Calculated properties

PBEsol+DMFT gives trigonal Mn2PbCl6 (P-31m) (+2% uniaxial strain along [0001], other dimensions held) a largest lasting moment of a d shell in the paramagnet of 4.853 μB and a largest instantaneous moment of a d shell of 4.868 μB.
DFT-r2SCAN gives Ca2NiO4 (Fd-3m) (on the lattice of Sr2NiO4) a largest spin moment on one atom of 1.992 μB.